Compound; Case; Method; Remark; s-channel spin population in the atom's projector augmented-wave sphere [electrons]; p contribution to the atom's net spin in its projector augmented-wave (PAW) sphere [electrons]; d-projected spin population within the atomic PAW sphere [electrons]
low-density amorphous InGaZnO4 (5.24 g/cm³); "Ga atom (neighbours O at 1.82, 1.85 and 1.89 Å; nearest metal Zn at 3.16 Å; 1.84 Å from the defect) with the most spin in its sphere at an O vacancy (charge +1; the missing O was bonded to 2 In, 1 Ga and 1 Zn; nearest metals Ga at 1.8 Å, Zn at 2.3 Å, In at 2.4 Å, In at 3.1 Å and Ga at 3.7 Å)"; r2SCAN; "a learned potential made the glass; this form is never the stable one in HSE06"; 0.102; 0.096; 0.005